Ca3LaBi3 (P213) | r²SCAN+rVV10 | electron effective mass m*: 2.30 m₀
La3AlO6 (Cmc21) | r2SCAN | energy separation ΔE to the next valence band: 0.01 eV
Pd11In5 (P2/m) | r2SCAN | ΔHf: -0.54 eV atom⁻¹
Ti3ZnAl (Cmcm) | r2SCAN | G-modulus: 60.2 GPa | Young's modulus E: 153 GPa | Poisson ratio: 0.27 | mass density: 4.86 g/cm3 | bulk modulus B: 112 GPa | elastic anisotropy index Aᵁ: 2.1
YCuZn4 (Pmma) | r2SCAN | unscreened intraband plasma energy: 4.67 eV | smallest eigenvalue of the unscreened plasma frequency tensor: 3.44 eV | position of the lowest plasmon resonance: 13.19 eV | quasi-static Q_LSPR (−ε1/ε2) at 633 nm: 0.11 | total solar absorptance of an opaque surface: 37 % | daylight transmittance of a 10 nm film: 21 %
Y2Pd3AgSi4 (P-4m2) | r2SCAN | density of states at the Fermi level: 0.33 per eV per atom
Y3TiNi8 (R3m) | r2SCAN (remark: metallic, and in good metals electrons carry most of the heat) | bulk modulus divided by modulus of rigidity: 2.58 | longitudinal acoustic velocity: 5.27 km/s | transverse speed of sound: 2.67 km/s | average elastic wave velocity vm: 2.99 km/s | Debye temperature θD: 366 K | κ_min: 1.0 W/m-K
Zn3MnS4 (P-43m) | r2SCAN | elastic stiffness constant C11: 97.8 GPa | elastic stiffness constant C12: 61.5 GPa | elastic stiffness constant C44: 41.2 GPa